Within r2SCAN+D3(BJ)-ATM, Rb<sub>2</sub>NbSeI<sub>2</sub>Br<sub>3</sub> (space group #42) is found to have a calculated E<sub>gap</sub> of 1.08 eV.
Within DFT-HSE06, Mg<sub>3</sub>CuNi<sub>2</sub>In<sub>3</sub> (space group #189) is found to have a calculated E<sub>gap</sub> of 0.00 eV.
Within BLYP, mercuric peroxide (space group #205) is found to have a calculated E<sub>gap</sub> of 0.00 eV.
Within r2SCAN+D3(BJ), ZrTiSnSe<sub>6</sub> (space group #156) is found to have a calculated E<sub>gap</sub> of 0.29 eV.